Crystal, Space group, Case, experiment, Functional, Formation energy from the elements [eV/atom]
Pd4Ag4Au, I4/mmm, -, -, r²SCAN, -0.09
Ti3TaC4, Pm-3m, -, -, r²SCAN, -0.96
HgAl8B14, P-6m2, -, -, r²SCAN, -0.01
LuAsO4, I41/a, -, -, r²SCAN, -2.57
NiZr2Te4, Pm, -, -, r²SCAN, -0.94
NaLaTi2O6, Cmmm, -, -, r²SCAN, -3.34
half-Heusler LiMgSb, -, -, -, r²SCAN+rVV10, -0.47
BeSi4O9, Ccc2, -, -, PBE0, -2.89
Li4CaMg2Si2N6, P-1, -, -, HSEsol, -1.04
NaY2S3, P6_3/mmc, -, -, r²SCAN, -2.16
KW7N12, P-31m, -, -, r²SCAN, -0.37
Ge16O, Cm, spin-paired calculation, -, r²SCAN, -0.08
LaYCu2O2Se2, Pmma, -, -, HSE, -2.18
CrNb4V2SiO20, P-4, -, -, r²SCAN+rVV10, -2.67
SrCo2O4, Pnma, -, -, r²SCAN, -1.78
MnCo, Cmmm, -, -, r²SCAN, -0.16
La3Ga2Se7, P3, -, -, r²SCAN+rVV10, -1.74
Ti2NS2, P-3m1, -, -, r²SCAN, -1.59
Gd12Mg3Al10Si6O48, R-3, -, -, r²SCAN, -3.43
MnGeTe2, R-3m, -, -, r²SCAN, -0.24
CdAs2, I4_122, -, formation enthalpy = -4.2 kcal/mol (298 K), r²SCAN+rVV10, -0.13
Ca2HfZrO6, P21/c, -, -, HSE, -3.44
cubic SrSnO3, -, -, -, r²SCAN, -2.45
Cu4S3, R-3m, -, -, GGA-PBEsol, -0.18